Formula, Symmetry, Theory, Energy of formation [eV/atom]
Al₃Cu₂, P3̄m1, DFT (LDA), -0.20